{"compound": "bare MgO(100)", "system": "surface Mg atom (bonded to 5 O, and to W of the adsorbate; level with the adsorbate-free surface's top heavy atom) beside intact adsorbed W(CO)6, coverage 0.71 per nm²", "method": "PBEsol ΔSCF on r2SCAN+rVV10 geometries", "remark": "its lab check passed, but had no case like this; its calibration, in a metal, may not carry over", "BE(Mg 2p3/2) relative to E_vac of the surface prior to adsorption (single-line experimental calibration) [eV]": 53.61}